Computed values

HSE06 on r²SCAN geometries predicts that an In atom (bonded to 5 O; 3.96 Å from the defect) at an O vacancy (charge 0; the missing O was bonded to 2 In and 1 Ga; nearest metals Ga at 1.6 Å, In at 1.8 Å, In at 2.4 Å, Ga at 3.4 Å and In at 3.6 Å) in low-density amorphous InGaZnO<sub>4</sub> (4.75 g/cm³) (remark: such values missed their lab check, which had only other elements; a learned potential made the glass) has a C_Q(¹¹⁵In) of 246 MHz.

HSE06 on r²SCAN geometries gives an In atom (bonded to 6 O; 3.98 Å from the defect) at an O vacancy (charge +2; the missing O was bonded to 2 In and 1 Ga; nearest metals In at 2.1 Å, Ga at 2.5 Å, In at 2.6 Å, In at 3.2 Å and In at 3.3 Å) in In-Ga-O in the amorphous phase (In:Ga at. ratio 1:1) (remark: such values missed their lab check, which had only other elements; a learned potential made the glass; includes a lasting rearrangement of the glass) a C_Q(¹¹⁵In) of 115 MHz.

LAK on r²SCAN geometries gives an In atom (bonded to 5 O; to 6 O without the defect; 2.38 Å from the defect) at an O vacancy (charge 0; the missing O was bonded to 3 In; nearest metals In at 2.0 Å, Zn at 2.2 Å, In at 2.4 Å, In at 2.5 Å and In at 2.9 Å) in amorphous phase of In-Ga-Zn-O with 5:1:3 cation stoichiometry (remark: such values missed their lab check, which had only other elements; a learned potential made the glass; the structure isn't a minimum in HSE06; it may ionize in a larger cell) a C_Q(¹¹⁵In) of 243 MHz.

r²SCAN predicts that an In atom (with a share of the trapped electrons; neighbours O at 2.06, 2.25 and 2.33 Å; nearest metal In at 2.88 Å; 3.65 Å from the defect) at interstitial H (charge -1; as a hydroxyl; nearest metals Zn at 2.4 Å, Zn at 2.5 Å, In at 2.7 Å, Zn at 2.9 Å and Zn at 3.3 Å) in amorphous In-Ga-Zn oxide (In:Ga:Zn = 5:1:6) (remark: such values missed their lab check, which had only other elements; a learned potential made the glass; it may ionize in a larger cell; metals trap two of the electrons, and in HSE06 such forms are almost never as stable as charge +1) has a C_Q(¹¹⁵In) of -340 MHz and a η (EFG) of 0.31.

LAK on r²SCAN geometries gives an In atom (bonded to 6 O; to 5 O without the defect; 2.50 Å from the defect) at interstitial H (charge -1; as a hydroxyl; nearest metals Zn at 2.3 Å, In at 2.5 Å, Zn at 2.5 Å, In at 2.6 Å and Ga at 2.7 Å) in amorphous phase of In-Ga-Zn-O with 2:1:2 cation stoichiometry (remark: such values missed their lab check, which had only other elements; a learned potential made the glass; it may ionize in a larger cell; metals trap two of the electrons, and in HSE06 such forms are almost never as stable as charge +1; includes a lasting rearrangement of the glass; the sign means little, as η is near 1) a C_Q(¹¹⁵In) of 149 MHz.

r²SCAN predicts that an In atom (bonded to 6 O; 3.77 Å from the defect) at an O vacancy holding one H (charge +1; as H on metal; the missing O was bonded to 1 In and 3 Ga; nearest metals Ga at 2.1 Å, Ga at 2.1 Å, In at 2.2 Å, Ga at 2.4 Å and Ga at 3.2 Å) in In-Ga-O in the amorphous phase (In:Ga at. ratio 1:2) (remark: such values missed their lab check, which had only other elements; a learned potential made the glass; the sign means little, as η is near 1) has a C_Q(¹¹⁵In) of -240 MHz and a η (EFG) of 0.96.

HSE06 on r²SCAN geometries predicts that an In atom (bonded to 6 O; 3.59 Å from the defect) at an O vacancy holding one H (charge -1; as H on metal; the missing O was bonded to 4 In; nearest metals Ga at 1.6 Å, In at 2.2 Å, In at 2.3 Å, In at 2.6 Å and In at 3.7 Å) in In-Ga-O in the amorphous phase (In:Ga at. ratio 3:1) (remark: such values missed their lab check, which had only other elements; a learned potential made the glass; it may ionize in a larger cell; metals trap two of the electrons, and in HSE06 such forms are almost never as stable as charge +1) has a C_Q(¹¹⁵In) of 284 MHz.

LAK on r²SCAN geometries predicts that an In atom (bonded to 6 O at 2.14 to 2.55 Å) in In-Ga-O in the amorphous phase (In:Ga at. ratio 2:1) (defect-free, melt-quenched sample 1) (remark: such values missed their lab check, which had only other elements; a learned potential made the glass) has a C_Q(¹¹⁵In) of -152 MHz.

r²SCAN gives an In atom (bonded to 6 O at 2.11 to 2.33 Å) in amorphous In-Ga-Zn oxide (In:Ga:Zn = 3:1:2) (defect-free, quenched sample 7) (remark: such values missed their lab check, which had only other elements; a learned potential made the glass) a C_Q(¹¹⁵In) of -66 MHz and a η (EFG) of 0.67.

LAK on r²SCAN geometries gives an In atom (with a share of the trapped electrons; neighbours O at 2.09, 2.09 and 2.11 Å; nearest metal Ga at 2.61 Å; 2.21 Å from the defect) at an O vacancy holding one H (charge -1; as H on metal; the missing O was bonded to 3 In and 1 Ga; nearest metals In at 2.2 Å, In at 2.2 Å, Ga at 2.6 Å, In at 2.9 Å and In at 3.0 Å) in amorphous phase of In-Ga-Zn-O with 4:1:1 cation stoichiometry (remark: such values missed their lab check, which had only other elements; a learned potential made the glass; metals trap two of the electrons, and in HSE06 such forms are almost never as stable as charge +1; includes a lasting rearrangement of the glass) a C_Q(¹¹⁵In) of 177 MHz and a η (EFG) of 0.73.

r²SCAN predicts that an In atom (with a share of the trapped electrons; neighbours O at 2.05, 2.06 and 2.08 Å; nearest metal In at 2.66 Å; 2.49 Å from the defect) at interstitial H (charge -1; as a hydroxyl; nearest metals Zn at 2.2 Å, Zn at 2.3 Å, In at 2.5 Å, Zn at 2.7 Å and Zn at 2.9 Å) in amorphous phase of In-Ga-Zn-O with 1:1:4 cation stoichiometry (remark: such values missed their lab check, which had only other elements; a learned potential made the glass; metals trap two of the electrons, and in HSE06 such forms are almost never as stable as charge +1; includes a lasting rearrangement of the glass) has a C_Q(¹¹⁵In) of -195 MHz and a η (EFG) of 0.35.

LAK on r²SCAN geometries gives an In atom (bonded to 5 O; 2.95 Å from the defect) at an O vacancy holding two H (charge +2; as one H on metal and a hydroxyl; the missing O was bonded to 1 In, 1 Ga and 2 Zn; nearest metals Ga at 1.7 Å, Zn at 2.1 Å, Zn at 2.3 Å, In at 2.8 Å and Ga at 3.5 Å) in amorphous phase of In-Ga-Zn-O with 1:3:2 cation stoichiometry (remark: such values missed their lab check, which had only other elements; a learned potential made the glass) a C_Q(¹¹⁵In) of -293 MHz.

HSE06 on r²SCAN geometries predicts that an In atom (bonded to 6 O; 3.69 Å from the defect) at interstitial H (charge -1; as H on metal; nearest metals In at 1.8 Å, In at 1.9 Å, In at 3.2 Å, In at 3.3 Å and In at 3.4 Å) in In<sub>2</sub>O<sub>3</sub> in the amorphous state (remark: such values missed their lab check, which had only other elements; a learned potential made the glass; usually not the lowest form at this charge; includes a lasting rearrangement of the glass; the sign means little, as η is near 1) has a C_Q(¹¹⁵In) of -225 MHz.

r²SCAN with semicore states predicts that an In atom (bonded to 5 O at 2.04 to 2.23 Å) in amorphous phase of In-Ga-Zn-O with 4:2:3 cation stoichiometry (defect-free, melt-quenched sample 5) (remark: such values missed their lab check, which had only other elements; a learned potential made the glass) has a C_Q(¹¹⁵In) of 195 MHz.

HSE06 on r²SCAN geometries gives an In atom (bonded to 5 O; 3.59 Å from the defect) at an O vacancy (charge +2; the missing O was bonded to 2 In and 1 Ga; nearest metals In at 2.0 Å, In at 2.2 Å, Ga at 2.3 Å, In at 3.6 Å and Zn at 3.8 Å) in amorphous phase of In-Ga-Zn-O with 10:1:1 cation stoichiometry (remark: such values missed their lab check, which had only other elements; a learned potential made the glass; includes a lasting rearrangement of the glass) a C_Q(¹¹⁵In) of -126 MHz.

LAK on r²SCAN geometries predicts that an In atom (bonded to 6 O; 3.89 Å from the defect) at interstitial H (charge -1; as a hydroxyl; nearest metals In at 2.6 Å, In at 2.6 Å, Zn at 2.7 Å, In at 2.7 Å and In at 2.9 Å) in amorphous In-Zn oxide (In:Zn = 1:1) (remark: such values missed their lab check, which had only other elements; a learned potential made the glass; it may ionize in a larger cell; metals trap two of the electrons, and in HSE06 such forms are almost never as stable as charge +1) has a C_Q(¹¹⁵In) of -135 MHz.